{"formula": "orthorhombic Ge3Mo10Si3", "sg": "No. 42", "xc": "PET-OMat-S (machine-learned potential)", "shear modulus (Hill average) [GPa]": 105.4, "Young's modulus (Hill average) [GPa]": 272.0, "Poisson's ratio (Hill average)": 0.291, "longitudinal speed of sound in a polycrystal [km/s]": 6.365, "transverse speed of sound in a polycrystal [km/s]": 3.458, "elastic Debye temperature [K]": 467.2}